Computed values

[r2SCAN+rVV10] substitutional Y on the Hf site with a paired O vacancy at the 180° domain boundary on the (010) plane in polar Pca2₁ HfO2, Pbca-type wall reversing the tetragonal pattern but keeping polar-layer registry, q = +1 complex involving a 3-coordinate O site, at (0, 0, 0) and (-0.25, -0.25, 0.25) in the paraelectric parent cell, one per 53 Å² of wall (remark: not checked against measurements; uncorrected for its images' field, which can attract the wall; the defect changes its form as the wall passes): size of its energy difference between the two domains = 0.000 eV
[LAK on r2SCAN geometries] F-43m InAs containing 2.8×10²⁰ cm⁻³ of Si_In defects (1.56% of In sites), periodic doping, neutral charge state, lattice vectors held at pristine r2SCAN+rVV10 values, SOC off (remark: the same calculation in HSE06 missed its lab check; the Fermi level is uncertain; the sampled k-points may miss some valleys): Fermi level above the valence band edge = 1.611 eV, rise of the absorption edge = 1.103 eV